Simulation summary

Task: estimate the HSE06 result for complex of one oxygen vacancy and 2 hydrogen atoms near the a-HfO<sub>2</sub>/a-Al<sub>2</sub>O<sub>3</sub> interface (0.1 Å into the a-Al<sub>2</sub>O<sub>3</sub> from interface 1) (remark: one site in one model; a metastable level; this method missed its lab check).
Answer: transition level above valence band of amorphous HfO2 (+1/0) 2.36 eV

Task: estimate the HSE06 result for As_Ga near the HfO<sub>2</sub>/GaAs(110) interface (7.1 Å toward the GaAs interior from interface 2, at the lower (110) face of GaAs against HfO<sub>2</sub>, 4 As neighbour shell) (remark: one site in one model; this method missed its lab check).
Answer: transition level above valence band of amorphous HfO2 (+1/0) 3.94 eV and transition level below conduction band of amorphous HfO2 (+1/0) 1.61 eV

Q: What does HISS give for an O vacancy next to 2 substitutional N on 2 neighboring O sites, near the interface of amorphous HfO<sub>2</sub> on amorphous SiO<sub>2</sub> (0.3 Å into the a-HfO<sub>2</sub> from interface 1) (remark: one site in one model; involves a charge at which two N have bonded as N2 or its anion; the defect moves or rebonds away from this site; includes a wider rearrangement of the stack; an unsure charge correction; the same calculation in HSE06 missed its lab check)?
A: The transition level above valence band of amorphous HfO2 (+4/0) is 2.73 eV.